DFT results

Compound, Case, Functional, Remark, Mean energy of the Sb p level in the conduction band (above the valence band edge) [eV], Bottom of the Sb p level in the conduction band (above the valence band edge) [eV], Top of the Sb p level in the conduction band (above the valence band edge) [eV], Filling of the Sb p level in the conduction band [%], Share on Sb of the Sb p level in the conduction band [%]
heavily doped InGaZnO₄ (R3m) in which 1.4×10²¹ antimony atoms per cm³ replace 11.1% of the zinc atoms, "crystal with Ga and Zn in separate layers, periodic array of neutral dopants, at the undoped r2SCAN lattice, site symmetry m, no spin-orbit coupling", HSE06 on r²SCAN geometries, "not checked against measurements; another form is close in energy, and other methods may prefer it", 6.23, 6.17, 6.28, 0.0, 30